First-principles data

crystal & case & method & remark & mean distance from C to 2 O neighbours (for the defect's C) [Å] \\
\hline
sapphire (aluminum oxide) & $\mathrm{C_{Al}}$–$\mathrm{Y_{Al}}$ center, q = -1, point group C1 & PBEsol at r2SCAN's lattice & the structure may be metastable in r2SCAN & 1.470 \\